First-principles data

Q: What does revTPSS give for α-BaZn2As2?
A: The calculated minimum vertical gap between the valence and conduction bands is 0.18 eV.